Simulation summary

optB86b-vdW run on antiparallel BL MgBr2 in the AbC AcB → AbC BaC sliding transition, stacking listed bottom to top, anions in uppercase (remark: not checked against measurements) finished: lattice const. (fixed to the 1L value) = 3.826 Å, change in the electrostatic potential discontinuity, top-side minus bottom-side vacuum = 4.3 mV, reversible 2D polarisation P_⊥ (half the absolute change in perpendicular dipole moment per unit area) = 0.019 pC/m, 2D elastic stiffness constant C11 of the monolayer = 37.4 N/m, 2D elastic stiffness constant C12 of the monolayer = 9.3 N/m
HSE06 (relaxed in HSE06) run on F on O's site in amorphous In-Ga oxide (In:Ga = 1:2), at an O site originally bonded to Ga at 1.83 Å, In at 2.06 Å, In at 2.15 Å, Fermi level at the conduction band minimum, against ½F2 and ½O2 (remark: a learned potential made the glass; not checked against measurements; one site in one model; it settled at another place or with other bonds; includes a lasting rearrangement of the glass) finished: defect formation energy, q = +1 = -0.43 eV
HSE06 on r2SCAN geometries run on amorphous indium gallium zinc oxide with an atomic ratio of In:Ga:Zn = 10:1:1, O atom (bonded to 3 In and 1 Ga; 2.89 Å from the defect) at interstitial H (charge -1; as H on metal; nearest metals In at 1.8 Å, Zn at 2.7 Å, In at 2.9 Å, In at 3.3 Å and Ga at 3.3 Å) (remark: such values missed their lab check; a learned potential made the glass; the structure isn't a minimum in HSE06; usually not the lowest form at this charge) finished: ¹⁷O QCC (C_Q) = -2.54 MHz
HSE06 on r2SCAN geometries run on amorphous In-Ga oxide (In:Ga = 2:1), O atom (bonded to 3 In and 1 Ga; 3.78 Å from the defect) at an O vacancy holding one H (charge +1; as H on metal; the missing O was bonded to 2 In and 1 Ga; nearest metals Ga at 1.9 Å, In at 2.3 Å, In at 2.6 Å, In at 3.2 Å and In at 3.4 Å) (remark: such values missed their lab check; a learned potential made the glass) finished: ¹⁷O QCC (C_Q) = -3.52 MHz
a mean-field microkinetic model on optB88-vdW//rev-vdW-DF2 (worse than guessing on published processes) run on thermal atomic layer deposition of NiSi from Ni(EtCp)2 and SiH4 (pulsed in that order) on NiSi(111) terminated by both Ni and Si, doses: 10 Pa for 2 s then 100 Pa for 10 s, with 5 s purges (remark: this model missed its lab check; growth from the precursor alone may be false; the model has no sink for the precursor's carbon, so any that stays limits growth; no sign that the precursor is stable; near this end, the deposit may be partly another silicide or the metal) finished: upper edge of the ALD window within the scanned range of 50 to 400 °C = 175 °C
ωB97X-D3(BJ) run on reaction of SiH2INH2 with NH3 to form SiH2(NH2)2 and HI in the gas phase finished: Δ_rS(298 K, 1 bar) = -4.2 J/(mol K), ZPE correction to ΔH_rxn = -10.3 kJ mol⁻¹
r2SCAN+rVV10 run on Li/Ta co-substituted wurtzite AlN with cation-site fractions of 12.5% Li and 12.5% Ta, zero stress, one Al36Li6Ta6N48 SQS supercell, best unconstrained minimum-energy path found for switching 48 f.u. (remark: not checked against measurements) finished: ΔE_sw (switching barrier) = 12.0 meV per formula unit
r2SCAN run on amorphous Ga-Zn oxide (Ga:Zn = 5:1), Ga atom (bonded to 5 O; 3.28 Å from the defect) at an O vacancy with one H 2.9 Å away (charge -1; as H on metal; the missing O was bonded to 3 Ga; the metals nearest to the vacant site are Ga at 1.5 Å, Ga at 1.6 Å, Ga at 2.1 Å, Ga at 3.1 Å and Ga at 3.5 Å) (remark: not checked against measurements; a learned potential made the glass; metals trap two of the electrons; without the cell's charged background, about 0.2 eV higher per unit of positive charge; with the core hole its sign may differ) finished: Ga 1s BE shift (initial state only) vs. mean Ga BE of the defect-free film = -0.08 eV, initial-state Ga 1s core-level shift (CLS) from the same atom's binding energy in the pristine structure = -0.03 eV
PBEsol ΔSCF on r2SCAN+rVV10 geometries run on hydroxylated cubic bixbyite Y2O3(111) (3.1 bridging OH/nm²), surface Y atom (bonded to 5 O, and to Cl of the adsorbate; 1.5 Å below the adsorbate-free surface's top heavy atom; one of 3 alike) beside the adsorbed product of the step O-H* + TiCl4 → O-TiCl3* + HCl, adsorbate coverage of 0.52 per nm² (remark: its lab check passed, but had no case like this; the product may have lower forms; less sure for a transition metal in a compound) finished: Y 3d5/2 CLS relative to the substrate component = 0.35 eV
HSE06 ΔSCF on r2SCAN+rVV10 geometries run on bare GaN(10-10), surface Ga atom (bonded to 3 N, and to N of the adsorbate; 0.1 Å below the adsorbate-free surface's top heavy atom; one of 2 alike) beside reacted SiH(NMe2)3 (split into C4H13N2Si (on Ga and N) and C2H6N (on Ga)), coverage 1.01 per nm² (remark: its lab check passed, but had no case like this; other products may be lower) finished: Ga 2p3/2 CLS relative to the substrate component = 0.19 eV
RPBE//r2SCAN+rVV10 run on adsorbate-free GaP(110), etch step *PH2 + *PH → *P + PH3(g) (PH3 forming from PH2 and a neighbouring PH; once the site has reacted with 3 HBr), cell area 1.25 nm² (remark: not checked against measurements; the initial surface may have a lower form; the product's form varies between like surfaces) finished: reverse activation energy relative to the adsorbed products = 0.84 eV
r2SCAN+rVV10 run on bare Cu(111), F atom (bonded to C; one of 2 alike) of intact adsorbed CF2, coverage 1.14 per nm² finished: interatomic distance between bonded F and C atoms = 1.34 Å, height above the topmost non-hydrogen atom of the adsorbate-free surface = 2.5 Å
RPBE//r2SCAN+rVV10 run on rearranged form of bare C54-TiSi2(001), after adsorbing 7.7 S per nm², removal of one surface atom as SiS(g), 1.57 nm² cell (remark: not checked against measurements; a rebuilt layer, which a real surface needn't reach; an upper bound) finished: energy of removal at the most favourable site found, using surface ligands where any are needed = 2.17 eV
ωB97M-V/SMD//B3LYP-D4 run on third transition state in the aqueous cleavage of the Si-O bond of SiF3-OHf(OH)3 (a cluster model of a silicate of Hf) by HF, 3 further explicit waters, etchant at 1 mol/L, associative path; at this point: Si-O forms finished: WBI of the Si–O bond to the leaving group = 0.59, IAO charge on the central Si atom = 2.05 e, IAO charge on the leaving O = -0.83 e, Wiberg bond order (WBO) of the forming silicon–oxygen bond = 0.06
rev-vdW-DF2 run on CH3* on Si-terminated NbSi2(10-12) precovered by CH3O* at 7.8 nm⁻², supercell area of 1.53 nm² (remark: the surface itself rearranges; the layer rearranges into a higher form than its reference, and a lower one may exist) finished: Bader charge on the adsorbate (net) = -0.65 e, Δφ on adsorption = 0.02 eV, wavenumber of the stiffest harmonic adsorbate mode = 3098 cm⁻¹
r2SCAN run on amorphous indium gallium zinc oxide with an atomic ratio of In:Ga:Zn = 2:1:2, O atom (bonded to 1 In, 1 Ga and 2 Zn; 2.87 Å from the defect) at an O vacancy (charge 0; the missing O was bonded to 2 In and 2 Ga; nearest metals In at 1.9 Å, Ga at 2.1 Å, Ga at 2.2 Å, In at 2.4 Å and Zn at 2.9 Å) (remark: not checked against measurements; a learned potential made the glass; it may ionize in a larger cell; with the core hole its sign may differ) finished: O 1s BE shift (initial state only) vs. mean O BE of the defect-free film = 0.00 eV, initial-state O 1s core-level shift (CLS) from the same atom's binding energy in the pristine structure = 0.11 eV
r2SCAN run on Ru (P63/mmc, hexagonal), W_Ru-N_i pair, cell with 96 lattice sites, defect–defect distance 2.02 Å, 4 bridging host atoms, N 5-fold coordinated to Ru (remark: not checked against measurements) finished: E_b (positive if bound) = 0.338 eV
LAK on r2SCAN geometries run on amorphous Ga-Zn oxide (Ga:Zn = 2:1), O atom (bonded to 2 Ga and 1 Zn; 3.50 Å from the defect) at an O vacancy holding one H (charge +1; as H on metal; the missing O was bonded to 2 Ga and 2 Zn; nearest metals Ga at 1.7 Å, Ga at 2.2 Å, Zn at 2.5 Å, Zn at 2.5 Å and Zn at 2.9 Å) (remark: such values missed their lab check; a learned potential made the glass) finished: ¹⁷O QCC (C_Q) = 3.96 MHz
HSE06 run on V_O–2F complex near the a-SiO2/β-Ga2O3(-201) interface, β-Ga2O3, 1.0 Å from interface 1 (remark: one site in one model; not checked against measurements) finished: binding energy (positive if bound) relative to 2 separate atoms of interstitial F 5.7 Å into the amorphous SiO2 (Fermi level at the VBM of β-Ga2O3) = -0.57 eV, binding energy (positive if bound) relative to 2 separate atoms of interstitial F 5.7 Å into the amorphous SiO2 (Fermi level at mid-gap of β-Ga2O3) = 1.63 eV, binding energy (positive if bound) relative to 2 separate atoms of interstitial F 5.7 Å into the amorphous SiO2 (Fermi level at the CBM of β-Ga2O3) = 0.58 eV
r2SCAN run on amorphous In-Ga-Zn oxide (In:Ga:Zn = 1:1:4), O atom (bonded to 1 In and 2 Zn; 3.62 Å from the defect) at an O vacancy with one H 2.1 Å away (charge -1; as H on metal; the missing O was bonded to 1 Ga and 2 Zn; the metals nearest to the vacant site are Ga at 1.5 Å, Zn at 1.6 Å, Zn at 1.9 Å, Ga at 3.3 Å and Zn at 3.4 Å) (remark: such values missed their lab check; a learned potential made the glass; it may ionize in a larger cell; metals trap two of the electrons, and in HSE06 such forms are almost never as stable as charge +1) finished: ¹⁷O QCC (C_Q) = 3.50 MHz, quadrupolar asymmetry parameter η_Q = 0.87
ωB97M-V/C-PCM//B3LYP-D4 run on the aqueous cleavage of the Si-H bond of SiH(GeH3)2-H (a cluster model of SiGe) by F⁻ with NH4⁺, 3 further explicit waters, etchant at 1 mol/L, its parts already together, associative path (remark: this method missed its lab check) finished: Gibbs free energy of the reactant complex relative to the separated reactants at 25 °C = 44.5 kJ mol⁻¹, Gibbs free energy of the first transition state (Si-F bond formation) relative to the separated reactants at 25 °C = 67.2 kJ mol⁻¹, Gibbs free energy of the intermediate (adduct) relative to the separated reactants at 25 °C = 48.3 kJ mol⁻¹, ΔG(separated reactants → TS2) for Si–H bond cleavage with transfer of H at 25 °C = 99.3 kJ mol⁻¹, ΔG of the product complex vs. separated reactants (25 °C) = -13.1 kJ mol⁻¹
r2SCAN run on non-crystalline In-Zn oxide of metal composition In:Zn = 2:1, 11 O atoms (those within 4 Å of the defect) at an O vacancy (charge 0; the missing O was bonded to 3 In; nearest metals In at 1.6 Å, In at 2.0 Å, In at 2.4 Å, Zn at 3.1 Å and In at 3.5 Å) (remark: not checked against measurements; a learned potential made the glass) finished: initial-state contribution to the mean oxygen 1s binding-energy shift from the same atoms in the absence of the defect = 0.23 eV
r2SCAN+rVV10 on r2SCAN geometries run on bare WC(0001), ending in W, recoil ejection of W from the surface, outermost W atom with 3 W-C bonds to the surface, recoil along the outward surface normal, 0.88 nm² cell, 0 K (remark: not checked against measurements; the free atom's calculated spin isn't the real one's) finished: unrelaxed removal energy of neutral W (all atoms fixed) = 12.75 eV
binary-encounter-Bethe (BEB) theory on Hartree-Fock orbitals with an ωB97M-V threshold run on gaseous Co(EtCp), name: (ethylcyclopentadienyl)cobalt (remark: not checked against measurements) finished: electron-impact TICS at 8 eV = 0.264 Å²